LiMg(NH3)2(BH4)3 (P63/m), holes
functional: HSE06 + spin-orbit coupling
remark: The holes are so heavy that they may hop rather than move in bands, which the calculation assumes
Seebeck coefficient at 900 K and a carrier concentration of 1e+18 cm⁻³: 856 μV/K
Seebeck coefficient at 900 K and a carrier concentration of 1e+19 cm⁻³: 658 μV/K
Seebeck coefficient at 900 K and a carrier concentration of 1e+20 cm⁻³: 460 μV/K
Seebeck coefficient at 900 K and a carrier concentration of 1e+21 cm⁻³: 264 μV/K

Al1 Co1 Mn1 Ta1 (F-43m), positive charge carriers (holes)
functional: r2SCAN + spin-orbit coupling
remark: The undoped crystal's own electrons and holes change the coefficient by 10 μV/K or more up to 10¹⁹ per cm³ at 600 K and up to 10²⁰ at 900 K, and the second set's often at heavier doping and lower temperature too. Those values hang on the gap, and on giving electrons and holes the same relaxation time. HSE06 gives these bands a gap of 1.33 eV
Seebeck coefficient at 900 K and a carrier concentration of 1e+18 cm⁻³: 30 μV/K
Seebeck coefficient at 900 K and a carrier concentration of 1e+19 cm⁻³: 60 μV/K
Seebeck coefficient at 900 K and a carrier concentration of 1e+20 cm⁻³: 246 μV/K
Seebeck coefficient at 900 K and a carrier concentration of 1e+21 cm⁻³: 214 μV/K